Computed values

monoclinic HfZrO$_{4}$ (space group Pc, #7), Hf-site Cu, polar orthorhombic phase, Hf and Zr in alternate (001) planes, charge +2, spin 3/2, about C1 symmetry, nucleus: O with 1 Hf at 2.04 Å, 1 Zr at 2.15 Å and 1 O at 2.31 Å, 2.88 Å from the atom with the most spin / DD-PBE0 on HSE06 geometries (remark: a lower, rearranged state exists) / a$_{iso}$(¹⁷O): -12.8 MHz / anisotropic ¹⁷O hyperfine coupling constant b (A∥ = a + 2b): -36.0 MHz / ¹⁷O quadrupolar coupling constant C$_{Q}$: -11.5 MHz / Voronoi spin population of the atom: 0.692 electrons
Mo(CH2CHCH2)Cp(CO)2 adsorbed on Mo(321) / detailed balance with unit sticking on r2SCAN+rVV10//rev-vdW-DF2 (remark: the same calculation in rev-vdW-DF2 missed its lab check on binding energies; some starts fell apart, so it may be short-lived) / log10(k$_{d}$/s⁻¹) for desorption at 200 °C: -49.2 / log10(k$_{d}$/s⁻¹) for desorption at 300 °C: -37.0 / log10(k$_{d}$/s⁻¹) for desorption at 400 °C: -28.5
the 180° domain wall on (31-40) in wurtzite SiC, an IDB* with a kink every 3½ cells, whose step moves those kinks, at -2% biaxial strain across the polar axis / r2SCAN+rVV10 (remark: not checked against measurements) / wall energy: 583.3 mJ/m² / areal energy barrier for rigid domain-wall motion by one step: 312.3 mJ/m² / critical field for barrierless motion of the entire domain wall at 0 K: 43 MV/cm / polarization change across the domain wall: 400.5 μC cm⁻²
a free-standing (101) film of 6 cation layers cut from tetragonal (P42/nmc) HfO2, indexed on a 3.6 × 3.6 × 5.2 Å cell, bare, doped with 1 N for O and 1 F for O per 45 Å² cell, dopants in the middle layers / r2SCAN+rVV10 (remark: not checked against measurements; the doped film is only metastable) / mean number of cations bound to N: 4 / mean N bond distance: 2.100 Å / mean Bader charge q$_{B}$ of nitrogen: -1.68 e / mean number of cations bound to F: 3 / mean F bond distance: 2.260 Å / mean Bader charge q$_{B}$ of fluorine: -0.81 e
Ti in place of one N atom in the top plane of the N-terminated ε-TaN(10-11) surface, Ti relaxes off the site / BEEF-vdW on rescaled rev-vdW-DF2 geometries (remark: the same calculation in rev-vdW-DF2 missed its lab check on pure metals; magnetic, but relaxed without spin; reference state: metastable, as a structure with a displaced host atom lies over 1 eV lower) / segregation energy E$_{seg}$ with respect to the same type of site at a depth of 4.8 Å (negative if this site is favoured): -5.59 eV
the gas-phase dissociative electron attachment e⁻ + TaCl2(OMe) → TaCl2⁻ + OCH3 / CCSD(T)//ωB97X-D3(BJ) (remark: not checked against measurements; a ground state's spin is unsure) / thermochemical reaction threshold ΔE(0 K): 3.52 eV
amorphous TiO2 with 4.1 OH per nm², reaction O-[C4H12NSi]* + TiCl4 → O-TiCl3* + [C4H12NSi]Cl* at a full inhibitor layer of bis(dimethylamino)dimethylsilane (bound by SiMe2(NMe2)2 + H* → SiC4H12N* + C2H7N; 2.0 per nm²), 1.46 nm² cell, gas at 10 Pa / transition-state theory on rev-vdW-DF2//r2SCAN+rVV10 (remark: not checked against measurements; one patch of a glass that a learned potential made; with estimated vibrations) / base-10 logarithm of the unimolecular rate constant from the adsorbed state in s⁻¹ at 250 °C: 2.4
gas-phase ion-pair formation e⁻ + GaH(OMe) → GaH⁺ + OCH3⁻ + e⁻ / PBE0-D3(BJ)//ωB97X-D3(BJ) (remark: not checked against measurements) / thermochemical reaction threshold ΔE(0 K): 9.24 eV
a-Si$_{3}$N$_{4}$ surface bearing 4.3 NH$_{2}$ groups and 4.3 NH groups per nm², reaction [CHO2]* + Mo(CO)6 → [CHO2]Mo(CO)5* + CO at a full inhibitor layer of HCOOH (bound by HCOOH + NH2* → CHO2* + NH3; 4.3 per nm²), less one molecule per cell,, 1.16 nm² cell, gas at 10 Pa / transition-state theory on ωB97M-V//r2SCAN+rVV10 (remark: not checked against measurements; its edge-sharing tetrahedra may be unusually reactive; one patch of a glass that a learned potential made; the slab has a lower form; with estimated vibrations) / base-10 logarithm of the per-site net rate in s⁻¹ at 150 °C, assuming no competing reactions: -6.7 / base-10 logarithm of the per-site net rate in s⁻¹ at 250 °C, assuming no competing reactions: -5.3 / base-10 logarithm of the per-site net rate in s⁻¹ at 350 °C, assuming no competing reactions: -4.3
isolated system of one neutral bromine atom and one neutral niobium atom, lowest electronic state found / scalar-relativistic r2SCAN / E$_{HOMO}$ at R = 0.7 Å: -3.66 eV / E$_{HOMO}$ at R = 0.8 Å: -3.61 eV / E$_{HOMO}$ at R = 0.9 Å: -3.61 eV / E$_{HOMO}$ at R = 1 Å: -3.62 eV / E$_{HOMO}$ at R = 1.1 Å: -3.55 eV / E$_{HOMO}$ at R = 1.2 Å: -3.85 eV
surface reaction CH$_{3}$OH_ads → CH$_{3}$O_ads + H_ads on NiAl(110), Al/Ni termination / RPBE//rev-vdW-DF2 / activation energy (E$_{a}$) relative to the adsorbed reactant state: 0.66 eV / apparent activation barrier, referenced to the gas-phase reactant: 0.45 eV
amorphous In-Ga-Zn oxide (In:Ga:Zn = 1:3:2), O atom (bonded to 1 In, 1 Ga and 1 Zn; 2.51 Å from the defect) at an O vacancy holding two H (charge 0; as two H on metals; the missing O was bonded to 2 In and 1 Ga; nearest metals In at 1.8 Å, Ga at 1.8 Å, In at 2.3 Å, Ga at 3.1 Å and Ga at 3.2 Å) / r2SCAN meta-GGA (remark: not checked against measurements; a learned potential made the glass; with the core hole its sign may differ) / initial-state contribution to the O 1s binding energy shift from the average over O atoms in the defect-free film: -0.28 eV / ΔE$_{B}$(O 1s, initial state) with respect to the same site in the defect-free cell: 0.09 eV
non-crystalline Ga$_{2}$O$_{3}$, O atom (of a hydroxyl; neighbours Ga at 1.85 Å (which has 4 O), Ga at 1.94 Å (5 O); H at 1.008 Å; 1.01 Å from the defect) at interstitial H (charge +1; as a hydroxyl; nearest metals Ga at 2.2 Å, Ga at 2.3 Å, Ga at 2.6 Å, Ga at 2.9 Å and Ga at 2.9 Å), 1 eV broadening, energy scale calibrated to ZnO's measured peak / r2SCAN with half a core hole (remark: not checked against measurements; a learned potential made the glass; includes a lasting rearrangement of the glass) / oxygen K-edge photoabsorption cross section at peak 1 of 2: 0.86 Mb / O K-edge XANES peak height (absolute cross section, 2nd of 2 peaks): 1.63 Mb
HCOOH adsorbed on AlN(0001), with NH2 on three in four of the top Al atoms and NH3 on the rest, coverage 1.00 per nm², intact / ωB97M-V//r2SCAN+rVV10 (remark: not checked against measurements; the slab has an unscreened polarization field; at best metastable, as a reacted form is lower in r2SCAN+rVV10) / E$_{ads}$ (negative for stable adsorption): -0.56 eV
gaseous AlO2⁺, singlet, rearranged, cation of: aluminium dioxide / ωB97M-V//ωB97X-D3(BJ) (remark: a ground state's spin is unsure; spin-contaminated) / E$_{el}$(S = 1) − E$_{el}$(S = 0): -0.01 eV
clean Cu(111) surface, N atom (bonded to 2 H and C, and to Cu of the surface) of intact adsorbed BuNH2, coverage 1.14 per nm² / r2SCAN on r2SCAN+rVV10 geometries / Bader atomic charge q(N) in the electronic ground state: -1.17 e / Bader charge on core-ionised N, counting the hole's positive charge: -1.25 e / number of electrons gained by the adsorbate on core-hole formation from Bader analysis, which overestimates the charge transfer: 0.44